Simulation summary

* GaAs(110) whose top Ga and As atoms carry one OH and one H respectively, etch step *AsH + HI(g) → I (on 1 Ga) + *AsH-H (HI splitting its H-I bond), 1.35 nm² slab cell: r²SCAN+rVV10 (remark: the saddle covers only a later part of the step; the surface is metastable, as it has a lower form) As-H separation at the saddle point (bond formed in the reaction) 2.63 Å, r(I-H) at the TS, bond broken 1.67 Å, lower bound on the imaginary frequency of the transition state 218 1/cm